[DFT-r2SCAN] amorphous multicomponent oxide with In, Ga and Zn cations in a mole ratio of 2:3:1, O atom (bonded to 2 In and 1 Ga at 1.84 to 2.12 Å), non-defective cell, melt-quench realization 8 (remark: such values missed their lab check; a learned potential made the glass): ¹⁷O C_Q = 5.07 MHz, quadrupolar asymmetry = 0.69